Computed values

## Al2Ni (Fm-3m)
DFT-PBEsol results
volume per atom: 14.9 Å³ per atom